First-principles data

At the MACE-MPA-0+D3(BJ) (machine-learned potential) level, a Va_Al^{0} center (next to 2 As and 2 Sb) in Al3AsSb2 (space group Imm2) (30-atom cell, chemical potentials of the pure elements) shows a defect formation energy of 1.95 eV. At the PBEsol level, a Va_Al^{0} center in Na3AlP2 (space group C2/c) (24-atom cell, chemical potentials of the pure elements) shows a defect formation energy of 4.35 eV. According to MACE-MPA-0 (machine-learned potential), a Va_Cl^{0} center (next to 3 Cd) in a sheet of Cd2HgCl6 (27-atom cell, chemical potentials of the pure elements) has a defect formation energy of 2.32 eV. According to revPBE, a Va_Al^{0} center in Ga3AlP3As (space group R3m) (32-atom cell, chemical potentials of the pure elements) (remark: doubtful: it includes the strain energy of another functional's geometry) has a defect formation energy of 4.25 eV.